Compound; Space group; Functional; Result
AgB₂Cl₈K; R3̄; r2SCAN; calculated electronic band gap 4.64 eV
CaMg3Ga4; P4/mmm; r2SCAN; bulk modulus B_0 50 GPa